First-principles data

[PBEsol] TiNb2TaSi4 (Pmm2), -2% strain applied along the [100] axis: longest distance from Si to its first shell of neighbours = 2.937 Å, mean transverse strain = 1.032 %